crystal & system & theory & remark & adsorption energy before reaction (negative if bound) [eV] & reaction energy (from the separated reactants to the separated products) [eV] & reaction energy (from the separated reactants to the adsorbed products, before desorption) [eV] & desorption energy of the gaseous product [eV] \\
\hline
α-cristobalite SiO₂(101) with a single-silanol surface concentration of 4.9 × 10¹⁴ cm⁻² & reaction O-BH2* + NH3 → O-BH(NH2)* + H2 (co-reactant's ligand exchange; following O-H* + BH3 → O-BH2* + H2; the grafted B is bonded to one O of the surface), calculated in a cell of 1.63 square nanometers & HSE06-D3(BJ)//r2SCAN+rVV10 with a CCSD(T) cluster correction & not checked against measurements & -1.26 & -1.24 & -1.28 & 0.04 \\